According to r2SCAN meta-GGA, the Sc-Pt-Al compound Sc2PtAl3 (P6_3/mmc) has an average volume per atom of 17.3 Å³ per atom.
At the r2SCAN meta-GGA level, the Co-Ni-Ga compound Co2NiGa3 (P-3m1) shows an average volume per atom of 11.9 Å³ per atom.
According to r²SCAN+rVV10, In12Bi3Sb (P4/mmm) has an average volume per atom of 27.4 Å³ per atom.
At the r2SCAN meta-GGA level, the V-Mo compound VMo4 (C2/m) shows an average volume per atom of 15.2 Å³ per atom.